First-principles data

crystal; space group; case; method; work function [eV]
tetragonal intermetallic Au2Be(001) surface; I4/mmm, no. 139; -; DFT (LDA); 5.40
tetragonal intermetallic TiZn2Sn(221) surface; P4/mmm, no. 123; -; DFT-r2SCAN; 4.20
hexagonal tungsten iridium nitride (W2IrN); P-6m2, no. 187; (0001)-oriented surface; DFT-r2SCAN; 5.70
tetragonal YSiF(111) surface; P4/nmm, no. 129; -; DFT-r2SCAN; 2.56
orthorhombic gallium selenide (GaSe2); Pnnm, no. 58; (130)-oriented surface; r²SCAN+rVV10; 5.71
hexagonal titanium beryllium boride (Ti3BeB5); P-62m, no. 189; (30-32)-oriented surface; DFT-r2SCAN; 4.27
hexagonal Hf5Si3B(10-12) surface; P63/mcm, no. 193; -; DFT-r2SCAN; 3.97
monoclinic niobium oxide (NbO2); P21/c, no. 14; (010)-oriented surface; r²SCAN+rVV10; 4.60